First-principles data

Within MVS, the (110) facet of intermetallic Ca5PdAg4 (P4/mmm) (t_film = 10.2 Å) is found to have a work function of 2.76 eV.